First-principles data

formula & symmetry & system & theory & remark & result \\
\hline
rhombohedral PtAuSn6 & R-3 & - & HSE06 & - & atomic volume 24.8 Å³ per atom \\
IrCu4Ag & P3m1 & +3% uniaxial strain along [11-20], other dimensions held & AM05 & - & calculated bandgap energy 0.00 eV \\
monoclinic K2Ti2O5 & C2/m & - & SCAN+rVV10 & - & median energy of optical transitions 7.878 eV \\
tetragonal Pb2HfTiO6 & P4/mmm & - & PBEsol & - & atomic volume 13.0 Å³ per atom \\
cubic PbSrInSbO6 & F-43m & - & PBEsol & doubtful & reciprocal of the direction-averaged inverse hole effective mass 1.206 m₀ \\
Ba3SnS4 & P4/mmm & - & LDA & - & reciprocal of the direction-averaged inverse hole effective mass 0.235 m₀ \\
Sc4PAsBi2 & P2/m & -3% biaxial strain in the (010) plane, other dimensions held & r2SCAN & - & calculated bandgap energy 0.00 eV \\
tetragonal Zr5GaCd2 & I4/mcm & - & PBEsol & - & atomic volume 20.6 Å³ per atom \\
monoclinic Zr2STe3 & Pm & - & optPBE-vdW & doubtful: it includes the strain energy of another functional's geometry & ΔE_f -1.11 eV atom⁻¹ \\
monoclinic Ru2Nb2C3 & C2/m & - & PET-OMat-S (machine-learned potential) & - & atomic volume 12.2 Å³ per atom \\
tetragonal MgHgGe2P4 & I-4 & - & WC & - & reciprocal of the direction-averaged inverse hole effective mass 0.234 m₀ \\
trigonal Sn3Si5C6Ge2 & P3m1 & +1.6% biaxial strain parallel to (0001), zero out-of-plane strain & r2SCAN+rVV10 & doubtful: a label or description may not fit the structure that was computed & distance from Si to its farthest first-shell neighbor 2.026 Å \\
rhombohedral CaSbO3 & R-3 & sheared by +3% between the [11-20] and [0001] axes & PBEsol & - & median energy of optical transitions 5.677 eV; strain-induced change in total energy 2.130 meV/atom; shear stress τ 1.659 GPa \\
Pb2Zn3Se3Te2 & R3m & at 1 GPa & PBEsol & - & atomic volume 29.2 Å³ per atom \\
rhombohedral K3TaSeTe3 & R3m & - & GLLB-SC & - & calculated minimum vertical band gap 2.423 eV \\
trigonal Mo2Ta2S5Te3 & P3m1 & - & HSE06 & doubtful: it includes the strain energy of another functional's geometry & ΔE_f -0.77 eV atom⁻¹ \\